Calculated properties

Calculations on Ga on Zr's site next to N on O's site in monoclinic ZrO2 (space group P21/c) (charge +3, spin 1/2, on the O site with 3 Zr at a mean 2.09 Å, about C1 symmetry, nucleus: Zr with 7 O at 2.03 to 2.43 Å, 3.44 Å from the atom with the most spin) with r2SCAN on HSE06 geometries yield a quadrupole coupling eQVzz/h of ⁹¹Zr of -43.5 MHz and a net spin on the atom (in its Voronoi cell) of 0.005 electrons.